Simulation summary

Calculations on Ba2TlO3F [P4/nmm] with hybrid DFT (HSE06) yield a density of 7.064 g/cm³, a mean distance to the nearest neighbour of 2.351 Å, a lattice constant a of 4.276 Å, a lattice constant c of 14.04 Å and a mean distance from the Tl site to its 5 nearest neighbours of 2.179 Å.

Calculations on Y4Au3Sb [I4/mmm] with DFT (PBEsol) yield a density of 9.537 g/cm³, a mean distance to the nearest neighbour of 3.045 Å, a lattice constant a of 5.057 Å, a lattice constant c of 14.55 Å and a mean distance from the Y site to its 14 nearest neighbours of 3.322 Å.

Calculations on GaAsO4 (gallium arsenate) [P21/c] with DFT (r2SCAN) yield a density of 6.062 g/cm³, a mean distance to the nearest neighbour of 1.836 Å, a lattice constant a of 5.301 Å, a lattice constant b of 4.451 Å, a lattice constant c of 5.274 Å and a β of the conventional cell of 113.3 °. Experiment gives GaAsO4 (hexagonal, P3121) a density of 4.2 g/cm³.

Calculations on the molybdenum rhenium tin sulfide Mo2ReSnS8 [Amm2] with r²SCAN+D3(BJ) yield a density of 5.465 g/cm³, a mean distance to the nearest neighbour of 2.419 Å, a lattice constant a of 12.08 Å, a lattice constant b of 6.587 Å and a lattice constant c of 11.51 Å.